At the rev-vdW-DF2 level, W(NtBu)2(NMe2)2 adsorbed on TiN(111), with a full layer of O in the places of the next N (associative (non-dissociative) adsorption at 0.68 nm⁻²) (remark: an idealized termination; a bond of the surface opens) shows a length of the shortest adsorbate-to-surface N-Ti bond of 2.08 Å.